DFT results

Crystal; Space group; Method; Shortest Pb–Cl bond length [Å]; Shortest Ba–Cl bond length [Å]
Ba3Pb2Cl10; R-3m; r2SCAN+rVV10; 2.93; 3.12